DFT results

When the (11-20) surface of MnFeNi in P3m1 (6.1 Å film) is calculated with DFT (LDA) (remark: doubtful), the work function φ is 4.4 eV.